DFT results

Calculations on one impact of a neutral 25 eV F atom on Si(100)-2×1 fully covered by Cl-Si-Si-Cl dimers (impinging along the normal, aimed 0.1 Å from the highest Si, with the line 0.75 Å from an Cl atom 1.9 Å over the top and 0.10 Å from an Si atom in the top level, surface at 0 K, at maximum projectile force) with PBEsol on r2SCAN geometries (remark: not checked against measurements; one trajectory, not a mean) yield a system potential energy measured from that of the unperturbed target and the free projectile of 8.55 eV. Calculations on one impact of a neutral 35 eV Ar atom on p(2×1)-O/Mo(110) with O at 0.5 ML in 3-fold hollow sites (incident along the normal, on a line that passes 0.97 Å from Mo 0.1 Å below the top and 1.70 Å from Mo at the top, slab at 0 K, at the moment of the greatest force on the projectile) with PBEsol on r2SCAN geometries (remark: not checked against measurements; one trajectory, not a mean) yield a system potential energy measured from that of the unperturbed target and the free projectile of 17.73 eV. With RPBE on r2SCAN geometries, we obtain for one impact of a neutral 50 eV Ar atom on hydroxylated α-Al2O3(0001) with bridging OH at 15.3 per nm² (perpendicular incidence, path 1.44 Å from H lying 0.8 Å above the top and 0.95 Å from O lying at the top itself, slab temperature 0 K, at the time of largest force on the projectile) (remark: not checked against measurements; one trajectory, not a mean) a system potential energy measured from that of the unperturbed target and the free projectile of 13.12 eV.